Relaxed structures from a DFT study of W on Ta's site in Ta2O5 (C2/c)

They can include metastable forms and reference structures, such as a clean host or a free molecule. Learned potentials proposed many of the starting structures, and made any amorphous part.

A periodic cell (O50Ta19W, charge -3), relaxed in HSE06 with forces of up to 0.18 eV/Å left:
70
Lattice="6.4114 -7.3006 0.0282 -7.7548 -2.4335 5.341 -5.068 -7.3006 -5.3974" pbc="T T T"
Ta -0.635 -13.465 -4.15
O -5.339 -6.734 -3.967
Ta -3.646 -11.033 -3.938
W -3.393 -6.08 -3.678
O -1.765 -14.953 -3.375
O -1.814 -10.089 -3.418
O -4.36 -9.536 -2.845
O 2.185 -11.876 -2.705
O -0.771 -12.419 -2.61
O -7.202 -10.008 -2.644
O -0.794 -7.62 -2.63
O -3.285 -11.837 -2.052
O 3.148 -9.378 -1.964
O -3.42 -7.094 -1.877
Ta -1.684 -6.076 -1.723
Ta -1.47 -10.96 -1.53
Ta -7.884 -8.51 -1.489
O -6.089 -12.699 -1.362
O 0.276 -10.209 -1.398
O -6.123 -7.836 -1.374
O 0.284 -5.421 -1.413
Ta -4.385 -8.618 -1.258
Ta 2.066 -10.873 -1.193
Ta 1.99 -6.019 -1.216
Ta -4.333 -13.466 -1.144
O -2.381 -14.229 -0.725
O -8.855 -11.855 -0.737
O -2.511 -9.438 -0.697
O -2.507 -4.501 -0.716
O 3.992 -6.958 -0.637
O -5.029 -10.048 -0.112
O 1.453 -7.568 -0.108
O -4.988 -5.081 -0.109
O 1.44 -2.704 -0.097
O -4.86 -14.824 -0.046
O -1.525 -7.062 0.039
O -7.857 -14.346 0.077
O -1.393 -11.854 0.077
O -7.837 -9.513 0.056
O -1.444 -2.163 0.093
O -3.905 -12.455 0.667
O -10.296 -10.111 0.651
O -4.024 -7.666 0.687
O 2.419 -5.213 0.66
O -3.961 -2.748 0.682
Ta -2.082 -8.437 1.116
Ta -8.489 -11.017 1.17
Ta -8.438 -5.985 1.192
Ta -2.115 -3.663 1.181
O -6.7 -11.693 1.346
O -0.329 -9.214 1.329
O -6.699 -6.765 1.313
O -0.357 -4.389 1.308
Ta -4.943 -6.088 1.435
Ta -4.944 -10.944 1.491
Ta 1.422 -8.49 1.478
O -9.414 -7.507 1.799
O -3.132 -10.062 2.011
O -3.119 -5.205 1.978
O -5.641 -9.482 2.576
O 0.779 -7.05 2.593
O -5.61 -4.596 2.594
O -2.128 -7.556 2.766
O -8.467 -5.066 2.784
O -4.644 -6.957 3.349
O -4.633 -2.094 3.359
Ta -2.766 -10.882 3.906
Ta -2.775 -6.113 3.899
O -0.99 -10.207 4.057
Ta -5.651 -3.637 4.174

A periodic cell (O50Ta19W, charge -3, net moment 2 μB), relaxed in HSE06:
70
Lattice="6.4114 -7.3006 0.0282 -7.7548 -2.4335 5.341 -5.068 -7.3006 -5.3974" pbc="T T T"
Ta -0.648 -13.465 -4.16
O -5.367 -6.76 -3.999
Ta -3.645 -11.028 -3.937
W -3.434 -6.097 -3.72
O -1.768 -14.953 -3.38
O -1.807 -10.08 -3.409
O -4.342 -9.521 -2.838
O 2.159 -11.887 -2.716
O -0.771 -12.425 -2.601
O -7.193 -9.999 -2.629
O -0.81 -7.584 -2.613
O -3.282 -11.833 -2.049
O 3.152 -9.375 -1.969
O -3.388 -7.068 -1.852
Ta -1.651 -6.053 -1.671
Ta -1.466 -10.971 -1.529
Ta -7.884 -8.5 -1.483
O -6.091 -12.689 -1.372
O 0.292 -10.217 -1.385
O -6.111 -7.83 -1.37
O 0.288 -5.409 -1.398
Ta -4.374 -8.6 -1.258
Ta -4.347 -13.475 -1.152
Ta 2.071 -10.894 -1.213
Ta 1.998 -6.02 -1.216
O -2.392 -14.233 -0.721
O -8.845 -11.858 -0.735
O -2.499 -9.438 -0.691
O -2.486 -4.507 -0.7
O 3.985 -6.956 -0.643
O -4.899 -14.846 -0.096
O -5.016 -10.034 -0.11
O 1.456 -7.569 -0.114
O -4.979 -5.093 -0.11
O 1.438 -2.713 -0.097
O -7.857 -14.345 0.08
O -1.4 -11.864 0.081
O -7.829 -9.493 0.064
O -1.503 -7.049 0.06
O -1.447 -2.165 0.091
O -10.284 -10.134 0.601
O -3.918 -12.465 0.665
O -4.012 -7.664 0.693
O 2.415 -5.212 0.659
O -3.959 -2.751 0.684
Ta -2.076 -8.443 1.125
Ta -8.515 -10.988 1.17
Ta -8.448 -6.002 1.199
Ta -2.117 -3.65 1.198
O -6.723 -11.67 1.337
O -0.327 -9.218 1.33
O -6.708 -6.764 1.312
O -0.358 -4.375 1.318
Ta -4.941 -6.088 1.433
Ta -4.954 -10.948 1.487
Ta 1.429 -8.495 1.474
O -9.415 -7.531 1.817
O -3.137 -10.064 2.01
O -3.115 -5.204 1.981
O -5.647 -9.481 2.573
O 0.785 -7.045 2.58
O -5.604 -4.606 2.587
O -2.128 -7.564 2.771
O -8.474 -5.073 2.779
O -4.64 -6.963 3.354
O -4.622 -2.097 3.353
Ta -2.773 -10.883 3.905
Ta -2.775 -6.11 3.903
O -0.991 -10.22 4.046
Ta -5.649 -3.64 4.171

A periodic cell (O50Ta19W, charge +1), relaxed in DD-RSH-CAM with forces of up to 0.33 eV/Å left:
70
Lattice="6.4114 -7.3006 0.0282 -7.7548 -2.4335 5.341 -5.068 -7.3006 -5.3974" pbc="T T T"
Ta -0.811 -13.372 -4.136
Ta -3.621 -10.936 -3.959
O -5.331 -6.695 -4.046
W -3.626 -6.084 -3.939
O -1.777 -14.923 -3.37
O -1.783 -10.058 -3.365
O 2.179 -11.966 -2.784
O -4.273 -9.488 -2.807
O -0.793 -12.415 -2.598
O -7.217 -9.986 -2.62
O -0.796 -7.55 -2.591
O -3.293 -6.964 -2.073
O -3.282 -11.84 -2.038
O 3.127 -9.421 -2.011
Ta -7.861 -8.519 -1.478
Ta -1.434 -10.926 -1.443
O 0.354 -10.303 -1.351
O -6.078 -7.863 -1.376
Ta -1.435 -6.082 -1.447
Ta -4.253 -13.33 -1.283
O -6.062 -12.756 -1.348
Ta -4.295 -8.512 -1.265
O 0.34 -5.422 -1.346
Ta 2.139 -10.944 -1.224
Ta 2.126 -6.077 -1.249
O -2.485 -14.281 -0.684
O -8.88 -11.826 -0.7
O -2.451 -9.404 -0.693
O 3.963 -6.974 -0.655
O -2.45 -4.54 -0.687
O -4.937 -9.996 -0.134
O 1.473 -7.54 -0.088
O -4.935 -5.131 -0.135
O 1.476 -2.663 -0.094
O -4.941 -14.881 -0.033
O -7.873 -14.355 0.064
O -1.485 -11.923 0.083
O -7.912 -9.481 0.071
O -1.482 -7.051 0.088
O -1.474 -2.18 0.099
O -3.967 -12.515 0.649
O -3.96 -7.634 0.644
O -3.963 -2.77 0.637
O -10.429 -9.991 0.688
O 2.474 -5.194 0.694
Ta -8.512 -10.966 1.216
Ta -2.121 -8.528 1.239
Ta -8.528 -6.097 1.204
Ta -2.112 -3.664 1.236
O -6.746 -11.614 1.32
O -0.336 -9.178 1.332
O -6.749 -6.748 1.306
O -0.33 -4.312 1.343
Ta -4.954 -10.956 1.416
Ta 1.444 -8.523 1.442
Ta -4.96 -6.099 1.41
O -3.129 -10.067 1.995
O -9.574 -7.648 1.954
O -3.134 -5.191 2.004
O -5.63 -4.614 2.549
O -5.614 -9.49 2.559
O 0.795 -7.073 2.622
O -8.559 -5.129 2.745
O -2.145 -7.546 2.774
O -4.627 -6.969 3.34
O -4.632 -2.109 3.34
Ta -2.789 -10.95 3.92
Ta -2.79 -6.076 3.92
O -1.011 -10.292 4.025
Ta -5.635 -3.644 4.073

A periodic cell (O50Ta19W, net moment 1 μB), relaxed in DD-RSH-CAM with forces of up to 0.19 eV/Å left:
70
Lattice="6.4114 -7.3006 0.0282 -7.7548 -2.4335 5.341 -5.068 -7.3006 -5.3974" pbc="T T T"
Ta -0.748 -13.414 -4.129
Ta -3.619 -10.956 -3.971
O -5.398 -6.735 -4.032
W -3.6 -6.053 -3.931
O -1.786 -14.934 -3.366
O -1.792 -10.065 -3.369
O 2.116 -11.929 -2.768
O -4.273 -9.491 -2.81
O -0.818 -12.417 -2.587
O -7.208 -9.987 -2.618
O -0.802 -7.55 -2.593
O -3.289 -6.956 -2.071
O -3.302 -11.839 -2.035
O 3.126 -9.409 -2.011
Ta -1.427 -10.94 -1.459
Ta -7.856 -8.516 -1.48
Ta -1.432 -6.076 -1.452
O -6.075 -7.861 -1.37
Ta -4.254 -13.338 -1.28
O -6.06 -12.76 -1.344
O 0.338 -10.282 -1.344
Ta -4.287 -8.509 -1.276
O 0.343 -5.42 -1.339
Ta 2.128 -10.946 -1.24
Ta 2.131 -6.071 -1.232
O -2.469 -14.27 -0.683
O -8.862 -11.846 -0.712
O -2.457 -9.398 -0.697
O 3.955 -6.974 -0.651
O -2.455 -4.539 -0.687
O -4.911 -14.887 -0.056
O -4.937 -9.986 -0.132
O 1.47 -7.546 -0.085
O -4.941 -5.114 -0.122
O 1.458 -2.699 -0.115
O -7.879 -14.362 0.064
O -1.486 -11.911 0.088
O -7.888 -9.474 0.066
O -1.477 -7.048 0.085
O -1.476 -2.183 0.091
O -10.374 -10.093 0.618
O -3.957 -7.624 0.644
O -3.968 -12.509 0.656
O 2.458 -5.193 0.685
O -3.958 -2.763 0.656
Ta -8.555 -10.953 1.199
Ta -2.128 -8.528 1.231
Ta -8.527 -6.088 1.207
Ta -2.12 -3.663 1.236
O -6.756 -11.597 1.304
O -0.339 -9.173 1.334
O -6.744 -6.738 1.31
O -0.339 -4.313 1.341
Ta -4.976 -10.951 1.414
Ta 1.448 -8.528 1.447
Ta -4.962 -6.082 1.423
O -3.133 -10.061 1.995
O -9.524 -7.626 1.971
O -3.119 -5.195 2.002
O -5.615 -9.487 2.569
O 0.793 -7.071 2.62
O -5.605 -4.622 2.573
O -8.55 -5.114 2.749
O -2.142 -7.549 2.768
O -4.621 -6.979 3.34
O -4.627 -2.107 3.342
Ta -2.793 -10.947 3.917
Ta -2.789 -6.084 3.926
O -1.013 -10.286 4.017
Ta -5.642 -3.629 4.113

A periodic cell (O50Ta19W, charge -1, net moment 2 μB), relaxed in DD-RSH-CAM with forces of up to 0.19 eV/Å left:
70
Lattice="6.4114 -7.3006 0.0282 -7.7548 -2.4335 5.341 -5.068 -7.3006 -5.3974" pbc="T T T"
Ta -0.741 -13.426 -4.139
O 0.976 -14.015 -4.029
Ta -3.629 -10.985 -3.947
W -3.566 -6.061 -3.891
O -1.787 -14.952 -3.368
O -1.798 -10.063 -3.372
O 2.119 -11.916 -2.758
O -4.283 -9.498 -2.804
O -0.813 -12.415 -2.59
O -7.203 -9.989 -2.621
O -0.797 -7.547 -2.599
O -3.299 -11.849 -2.029
O 3.128 -9.401 -2.006
O -3.269 -6.989 -2.013
Ta -1.451 -10.964 -1.471
Ta -7.853 -8.508 -1.48
Ta -1.446 -6.074 -1.457
O -6.08 -12.73 -1.363
O -6.073 -7.854 -1.375
O 0.319 -10.282 -1.346
Ta -4.293 -8.514 -1.275
O 0.336 -5.424 -1.338
Ta -4.311 -13.418 -1.24
Ta 2.105 -10.931 -1.235
Ta 2.117 -6.074 -1.229
O -2.429 -14.265 -0.69
O -8.858 -11.844 -0.717
O -2.464 -9.4 -0.688
O 3.949 -6.97 -0.662
O -2.461 -4.539 -0.692
O -4.899 -14.868 -0.143
O -4.943 -9.983 -0.12
O 1.473 -7.564 -0.105
O -4.945 -5.108 -0.116
O 1.461 -2.693 -0.088
O -7.896 -14.346 0.062
O -1.471 -11.903 0.094
O -7.864 -9.482 0.06
O -1.466 -7.046 0.088
O -1.475 -2.179 0.089
O -10.323 -10.107 0.599
O -3.955 -12.494 0.665
O -3.957 -7.623 0.654
O 2.433 -5.194 0.67
O -3.952 -2.764 0.661
Ta -8.552 -10.957 1.197
Ta -2.122 -8.53 1.222
Ta -8.52 -6.079 1.206
Ta -2.129 -3.659 1.233
O -6.748 -11.609 1.303
O -0.34 -9.178 1.34
O -6.738 -6.737 1.314
O -0.35 -4.315 1.33
Ta -4.977 -10.959 1.417
Ta -4.967 -6.08 1.429
Ta 1.442 -8.514 1.456
O -3.131 -10.057 2
O -9.474 -7.604 1.972
O -3.124 -5.194 1.996
O -5.615 -9.484 2.566
O 0.802 -7.051 2.571
O -5.599 -4.627 2.592
O -2.144 -7.546 2.762
O -8.542 -5.102 2.752
O -4.623 -6.98 3.336
O -4.626 -2.107 3.34
Ta -2.794 -10.943 3.916
Ta -2.792 -6.079 3.925
O -1.015 -10.282 4.019
Ta -5.651 -3.624 4.137

A periodic cell (O50Ta19W, charge -2, net moment 3 μB), relaxed in DD-RSH-CAM with forces of up to 0.15 eV/Å left:
70
Lattice="6.4114 -7.3006 0.0282 -7.7548 -2.4335 5.341 -5.068 -7.3006 -5.3974" pbc="T T T"
Ta -0.723 -13.433 -4.153
O -5.45 -6.744 -4.071
Ta -3.631 -10.994 -3.931
W -3.551 -6.096 -3.846
O -1.786 -14.953 -3.368
O -1.793 -10.064 -3.382
O -4.284 -9.486 -2.81
O 2.128 -11.896 -2.732
O -0.795 -12.421 -2.595
O -7.197 -9.986 -2.626
O -0.809 -7.546 -2.613
O -3.281 -11.825 -2.048
O 3.14 -9.384 -2.006
O -3.278 -6.997 -1.919
Ta -1.466 -10.985 -1.486
Ta -7.859 -8.503 -1.481
Ta -1.482 -6.081 -1.466
O -6.102 -12.693 -1.391
O 0.305 -10.276 -1.353
O -6.077 -7.852 -1.371
Ta -4.3 -8.522 -1.263
O 0.323 -5.438 -1.339
Ta -4.348 -13.46 -1.21
Ta 2.09 -10.925 -1.236
Ta 2.101 -6.069 -1.226
O -2.415 -14.264 -0.686
O -8.848 -11.854 -0.729
O -2.463 -9.406 -0.68
O 3.948 -6.968 -0.667
O -2.456 -4.533 -0.685
O -4.927 -14.825 -0.176
O -4.944 -9.981 -0.107
O 1.476 -7.571 -0.11
O -4.952 -5.104 -0.105
O 1.46 -2.698 -0.087
O -7.893 -14.345 0.056
O -1.464 -11.904 0.094
O -7.842 -9.485 0.054
O -1.453 -7.043 0.096
O -1.473 -2.174 0.086
O -10.28 -10.14 0.559
O -3.949 -12.485 0.664
O -3.96 -7.628 0.67
O 2.419 -5.193 0.658
O -3.949 -2.756 0.673
Ta -8.556 -10.959 1.183
Ta -2.118 -8.528 1.21
Ta -8.517 -6.076 1.208
Ta -2.136 -3.653 1.229
O -6.74 -11.617 1.299
O -0.339 -9.184 1.341
O -6.738 -6.74 1.321
O -0.353 -4.309 1.325
Ta -4.978 -10.964 1.429
Ta -4.967 -6.078 1.435
Ta 1.442 -8.502 1.465
O -3.124 -10.053 2.002
O -9.462 -7.584 1.975
O -3.122 -5.197 1.989
O -5.62 -9.486 2.568
O 0.8 -7.043 2.554
O -5.591 -4.625 2.588
O -2.142 -7.551 2.759
O -8.531 -5.093 2.753
O -4.633 -6.984 3.336
O -4.62 -2.104 3.338
Ta -2.794 -10.937 3.91
Ta -2.784 -6.079 3.913
O -1.011 -10.279 4.017
Ta -5.651 -3.632 4.149

A periodic cell (O50Ta19W, charge -3), relaxed in DD-RSH-CAM with forces of up to 0.12 eV/Å left:
70
Lattice="6.4114 -7.3006 0.0282 -7.7548 -2.4335 5.341 -5.068 -7.3006 -5.3974" pbc="T T T"
Ta -0.633 -13.464 -4.155
O -5.35 -6.725 -3.957
Ta -3.643 -11.025 -3.932
W -3.393 -6.071 -3.678
O -1.765 -14.946 -3.368
O -1.812 -10.078 -3.409
O -4.347 -9.542 -2.82
O 2.186 -11.878 -2.694
O -7.217 -10 -2.663
O -0.786 -12.412 -2.625
O -0.803 -7.613 -2.64
O -3.282 -11.839 -2.062
O 3.148 -9.388 -1.969
O -3.421 -7.097 -1.893
Ta -1.686 -6.081 -1.73
Ta -1.474 -10.965 -1.539
Ta -7.888 -8.517 -1.494
O -6.09 -12.735 -1.361
O 0.277 -10.239 -1.394
O -6.123 -7.872 -1.37
O 0.289 -5.438 -1.425
Ta 2.07 -10.878 -1.191
Ta -4.382 -8.621 -1.248
Ta 1.987 -6.018 -1.212
Ta -4.331 -13.47 -1.135
O -2.381 -14.241 -0.717
O -8.852 -11.87 -0.728
O -2.511 -9.444 -0.689
O -2.515 -4.511 -0.707
O 4.002 -6.971 -0.623
O -5.013 -10.038 -0.093
O 1.468 -7.554 -0.091
O -4.979 -5.068 -0.09
O 1.452 -2.688 -0.075
O -4.849 -14.82 -0.042
O -7.843 -9.526 0.037
O -1.54 -7.068 0.027
O -7.87 -14.359 0.062
O -1.409 -11.862 0.058
O -1.456 -2.178 0.071
O -10.281 -10.107 0.638
O 2.406 -5.198 0.646
O -3.906 -12.45 0.658
O -4.021 -7.653 0.679
O -3.96 -2.737 0.674
Ta -2.082 -8.433 1.108
Ta -8.492 -11.012 1.165
Ta -8.444 -5.983 1.182
Ta -2.119 -3.66 1.172
O -6.699 -11.661 1.348
O -0.326 -9.176 1.329
O -6.7 -6.729 1.314
O -0.357 -4.353 1.308
Ta -4.938 -6.08 1.439
Ta -4.941 -10.939 1.5
Ta 1.431 -8.483 1.484
O -9.414 -7.502 1.813
O -3.136 -10.06 2.022
O -3.118 -5.199 1.986
O -5.625 -9.49 2.594
O 0.797 -7.056 2.612
O -5.594 -4.605 2.613
O -2.143 -7.55 2.75
O -8.48 -5.058 2.759
O -4.643 -6.965 3.34
O -4.633 -2.102 3.352
Ta -2.771 -10.886 3.901
Ta -2.781 -6.12 3.895
O -0.99 -10.244 4.056
Ta -5.647 -3.639 4.182

A periodic cell (O50Ta19W, charge -3, net moment 2 μB), relaxed in DD-RSH-CAM with forces of up to 0.12 eV/Å left:
70
Lattice="6.4114 -7.3006 0.0282 -7.7548 -2.4335 5.341 -5.068 -7.3006 -5.3974" pbc="T T T"
Ta -0.652 -13.461 -4.164
O -5.381 -6.747 -4.003
Ta -3.641 -11.017 -3.932
W -3.44 -6.094 -3.724
O -1.768 -14.946 -3.371
O -1.803 -10.07 -3.4
O -4.324 -9.524 -2.818
O 2.161 -11.888 -2.698
O -0.785 -12.415 -2.618
O -7.205 -9.989 -2.646
O -0.829 -7.57 -2.63
O -3.277 -11.833 -2.062
O 3.15 -9.385 -1.979
O -3.381 -7.071 -1.852
Ta -1.646 -6.056 -1.658
Ta -1.469 -10.976 -1.533
Ta -7.886 -8.505 -1.487
O -6.094 -12.718 -1.376
O 0.294 -10.248 -1.378
O -6.112 -7.86 -1.37
O 0.295 -5.434 -1.397
Ta -4.365 -8.592 -1.253
Ta 2.074 -10.9 -1.212
Ta 2.002 -6.023 -1.21
Ta -4.347 -13.48 -1.148
O -2.394 -14.247 -0.711
O -8.842 -11.871 -0.728
O -2.495 -9.443 -0.68
O -2.487 -4.515 -0.688
O 3.992 -6.97 -0.632
O -4.894 -14.841 -0.101
O -4.995 -10.018 -0.092
O 1.471 -7.558 -0.097
O -4.966 -5.082 -0.093
O 1.451 -2.702 -0.083
O -7.836 -9.503 0.047
O -7.873 -14.357 0.062
O -1.419 -11.879 0.062
O -1.511 -7.056 0.058
O -1.462 -2.18 0.071
O -10.272 -10.139 0.579
O 2.406 -5.198 0.647
O -3.923 -12.461 0.654
O -4.011 -7.652 0.688
O -3.957 -2.742 0.678
Ta -2.077 -8.441 1.122
Ta -8.523 -10.981 1.164
Ta -8.458 -6.006 1.194
Ta -2.121 -3.645 1.195
O -6.726 -11.635 1.335
O -0.324 -9.187 1.333
O -6.709 -6.731 1.312
O -0.356 -4.339 1.321
Ta -4.937 -6.083 1.437
Ta -4.953 -10.941 1.489
Ta 1.437 -8.489 1.481
O -9.412 -7.525 1.835
O -3.141 -10.063 2.021
O -3.115 -5.198 1.987
O -5.632 -9.491 2.59
O 0.803 -7.048 2.593
O -5.587 -4.618 2.602
O -2.144 -7.56 2.758
O -8.491 -5.067 2.758
O -4.639 -6.971 3.346
O -4.621 -2.104 3.344
Ta -2.778 -10.89 3.9
Ta -2.781 -6.116 3.897
O -0.993 -10.256 4.042
Ta -5.646 -3.645 4.173
